* monoclinic WP4 in C2/c: GGA-PBEsol (remark: without LO-TO splitting) top zone-centre optical mode 537 cm⁻¹
* cubic Cs2UBr6 in Fm-3m: HSE06 (remark: doubtful) DOS near EF (about ±0.2 eV) 0.926 states/eV per atom, spin polarisation in the vicinity of the Fermi level 100 %
* orthorhombic Ti2CoAl3 in Cmmm: vdW-DF-C09 total magnetic moment per atom 0.00 μB per atom
* IrRhNi4Al6 in I4mm: optB88-vdW atomic volume 12.7 Å³/atom
* tetragonal PbHgS2 in P4/mmm: LDA lowest zone-center optical phonon frequency (negative if imaginary) 35.26 cm⁻¹
* Cs2NaSbBr6 in Fm-3m: r²SCAN G_Hill 9.73 GPa, E_VRH 24.71 GPa, C11 37.08 GPa, C12 8.27 GPa, C44 7.45 GPa
* monoclinic Cd3S2Te in Cm, P1-ordered: MACE-MPA-0+D3(BJ) (machine-learned potential) ΔE vs. Imm2 order 11.68 meV atom⁻¹
* tetragonal Mg4ZrTaFe2Rh8 in I4/mmm: GGA-PBEsol total magnetic moment per atom 0.54 μB per atom
* fergusonite LuNbO4 in C2/c: HSE06 min. O–1NN distance 1.842 angstrom, distance from O to its farthest first-shell neighbor 1.912 angstrom
* Ru4Ni3 in I4/mmm: PET-OMat-S (machine-learned potential) atomic volume 12.6 Å³/atom
* hexagonal CaRh5 in P6/mmm: PET-OMat-S (machine-learned potential) ΔHf -0.07 eV/atom
* trigonal Ni2Au4Cu3Sn3 in P3m1: LDA calculated energy band gap 0.00 eV
* orthorhombic Au3Ag4 in Immm: GGA-PBEsol ΔHf -0.06 eV/atom
* HgZnSSe in R3m, -1.5% biaxial strain in the (0001) plane: GGA-PBEsol (remark: without LO-TO splitting) top zone-centre optical mode 275 cm⁻¹
* rhombohedral BaBi2Al2O7 in R32, under uniaxial strain of -1% in the [0001] direction: HSE06 calculated energy band gap 4.61 eV
* trigonal SnSeO in P3_1: GGA-PBEsol hole effective mass (harmonic mean over directions) 1.352 m₀, G_Hill 9.77 GPa, E_VRH 25.25 GPa, C11 27.37 GPa, C12 14.55 GPa